{"formula": "Tl6TaNbSe8", "sg": "P-43m, cubic", "xc": "DFT (PBE)", "ΔH_mix relative to Tl3NbSe4 (I-43m) and Tl3TaSe4 (I-43m) [meV atom⁻¹]": 0.040}